[optB88-vdW on rev-vdW-DF2 geometries] clean (100) facet of MgO, ordered monolayer of the carboxylic acid C7H6O2 (R-COOH → RCOO* + H*, R = phenyl, H* on a surface anion), coverage 3.79 molecules nm⁻², 2 per surface cell (remark: not checked against measurements): energy of reaction per attached molecule starting from the unfunctionalised substrate and the gas (negative if downhill) = -2.03 eV
[BEEF-vdW on rev-vdW-DF2 geometries] bare Cu(110), ordered monolayer of the amine C6H7N (R-NH2 → RNH2*, R = phenyl), 4.46 molecules per nm², 2 per cell (remark: not checked against measurements; a thicker slab binds a little more weakly): energy of reaction per attached molecule starting from the unfunctionalised substrate and the gas (negative if downhill) = -0.54 eV
[optB88-vdW on rev-vdW-DF2 geometries] adsorbate-free Ag(111) surface, ordered monolayer of the phosphonic acid C12H24F3O3P (R-PO(OH)2 → RPO3H* + ½ H2, R = 12,12,12-trifluorododecyl), coverage 3.47 molecules nm⁻², 1 per surface cell (remark: not checked against measurements): energy of reaction per attached molecule starting from the unfunctionalised substrate and the gas (negative if downhill) = -2.59 eV
[optB88-vdW on rev-vdW-DF2 geometries] clean rutile SnO₂(110) slab, ordered monolayer of the sulfonic acid C10H5F17O3S (R-SO3H → RSO3* + H*, R = 1H,1H,2H,2H-perfluorodecyl, H* on a surface anion), coverage 2.33 molecules nm⁻², 1 per surface cell (remark: not checked against measurements; sensitive to the slab's thickness): energy of reaction per attached molecule starting from the unfunctionalised substrate and the gas (negative if downhill) = -4.25 eV
[rev-vdW-DF2] clean (100) facet of TiC, ordered monolayer of the amine C4H11N (R-NH2 → RNH2*, R = butyl), coverage 4.29 molecules nm⁻², 2 per surface cell (remark: not checked against measurements): energy of reaction per attached molecule starting from the unfunctionalised substrate and the gas (negative if downhill) = -1.09 eV, energy change per unit area on reaction of the gas with the uncoated surface (negative if energy is released) = -4.7 eV/nm², work function Φ of the uncoated substrate = 4.69 eV
[rev-vdW-DF2] adsorbate-free Al(111) surface, ordered monolayer of the phosphonic acid C8H19O3P (R-PO(OH)2 → RPO3H* + ½ H2, R = octyl), coverage 3.63 molecules nm⁻², 1 per surface cell (remark: not checked against measurements; a thicker slab binds a little more weakly): energy of reaction per attached molecule starting from the unfunctionalised substrate and the gas (negative if downhill) = -3.10 eV, energy change per unit area on reaction of the gas with the uncoated surface (negative if energy is released) = -11.2 eV/nm²
[optB88-vdW on rev-vdW-DF2 geometries] OH-saturated 4H-SiC(0001), each outermost Si carrying one OH, ordered monolayer of the silanetriol C11H26O3Si (O-H* + R-Si(OH)3 → O-Si(OH)2R* + H2O, R = undecyl), coverage 3.49 molecules nm⁻², 2 per surface cell (remark: not checked against measurements; on the hexagonally stacked one of this polytype's two terraces; the silanes aren't cross-linked): energy of reaction per attached molecule starting from the unfunctionalised substrate and the gas (negative if downhill) = -1.73 eV
[optB88-vdW on rev-vdW-DF2 geometries] clean rutile TiO₂(110) slab, ordered monolayer of the alcohol C18H38O (R-OH → RO* + H*, R = octadecyl, H* on a surface anion), coverage 5.23 molecules nm⁻², 2 per surface cell (remark: not checked against measurements; sensitive to the slab's thickness; not every molecule is bonded to the surface; protons moved, so the layer isn't quite the equation's product): energy of reaction per attached molecule starting from the unfunctionalised substrate and the gas (negative if downhill) = -2.97 eV
[rev-vdW-DF2] adsorbate-free Pt(111) surface, ordered monolayer of the phosphonic acid C12H27O3P (R-PO(OH)2 → RPO3H* + ½ H2, R = dodecyl), coverage 4.28 molecules nm⁻², 2 per surface cell (remark: not checked against measurements): energy of reaction per attached molecule starting from the unfunctionalised substrate and the gas (negative if downhill) = -1.69 eV, energy change per unit area on reaction of the gas with the uncoated surface (negative if energy is released) = -7.3 eV/nm², work function Φ of the uncoated substrate = 5.99 eV
[BEEF-vdW on rev-vdW-DF2 geometries] unpassivated (10-10) face of wurtzite ZnO, ordered monolayer of the carboxylic acid C12H24O2 (R-COOH → RCOO* + H*, R = undecyl, H* on a surface anion), coverage 3.98 molecules nm⁻², 2 per surface cell (remark: not checked against measurements): energy of reaction per attached molecule starting from the unfunctionalised substrate and the gas (negative if downhill) = -2.59 eV
[r2SCAN+rVV10 on rev-vdW-DF2 geometries] Si(111) surface whose outermost atoms are each bonded to one terminal H, ordered monolayer of the alkene C9H10 (Si-H* + R-CH=CH2 → Si-CH2CH2R*, R = benzyl), coverage 3.13 molecules nm⁻², 2 per surface cell (remark: not checked against measurements): energy of reaction per attached molecule starting from the unfunctionalised substrate and the gas (negative if downhill) = -1.89 eV
[optB88-vdW on rev-vdW-DF2 geometries] adsorbate-free Rh(111) surface, ordered monolayer of the amine C18H39N (R-NH2 → RNH2*, R = octadecyl), coverage 4.02 molecules nm⁻², 1 per surface cell (remark: not checked against measurements): energy of reaction per attached molecule starting from the unfunctionalised substrate and the gas (negative if downhill) = -3.23 eV
[r2SCAN+rVV10 on rev-vdW-DF2 geometries] adsorbate-free Ta(110) surface, ordered monolayer of the thiol C11H25NS (R-SH → RS* + ½ H2, R = 11-aminoundecyl), coverage 4.35 molecules nm⁻², 1 per surface cell (remark: not checked against measurements): energy of reaction per attached molecule starting from the unfunctionalised substrate and the gas (negative if downhill) = -3.98 eV, work function Φ of the uncoated substrate = 5.01 eV
[r2SCAN+rVV10 on rev-vdW-DF2 geometries] clean (100) facet of TiN, ordered monolayer of the thiol C7H8S (R-SH → RS* + ½ H2, R = benzyl), coverage 4.48 molecules nm⁻², 2 per surface cell (remark: not checked against measurements): energy of reaction per attached molecule starting from the unfunctionalised substrate and the gas (negative if downhill) = -1.67 eV, work function Φ of the uncoated substrate = 2.79 eV
[rev-vdW-DF2] adsorbate-free Ru(0001) surface, ordered monolayer of the alkyne C12H5F17 (R-C≡CH → RCC* + ½ H2, R = 1H,1H,2H,2H-perfluorodecyl), coverage 2.65 molecules nm⁻², 1 per surface cell (remark: not checked against measurements): energy of reaction per attached molecule starting from the unfunctionalised substrate and the gas (negative if downhill) = -3.29 eV, energy change per unit area on reaction of the gas with the uncoated surface (negative if energy is released) = -8.7 eV/nm², work function Φ of the uncoated substrate = 5.35 eV
[rev-vdW-DF2] bare WC(0001), ending in W, ordered monolayer of the amine C12H27N (R-NH2 → RNH2*, R = dodecyl), coverage 5.47 molecules nm⁻², 2 per surface cell (remark: not checked against measurements): energy of reaction per attached molecule starting from the unfunctionalised substrate and the gas (negative if downhill) = -1.93 eV, energy change per unit area on reaction of the gas with the uncoated surface (negative if energy is released) = -10.6 eV/nm², work function Φ of the uncoated substrate = 5.15 eV